Simulation summary

| crystal | symmetry | system | functional | density of states within about 0.2 eV of the Fermi level [states/eV per atom] | mean Fermi velocity [10⁵ m/s] | energy relative to the unstrained cell [meV/atom] | uniaxial stress, positive in tension [GPa] |
|---|---|---|---|---|---|---|---|
| monoclinic ZrNbNi2 | Pm | -3.6% strain along the [010] axis, no transverse cell relaxation | r2SCAN meta-GGA | 0.999 | 2.168 | 17.22 | -9.739 |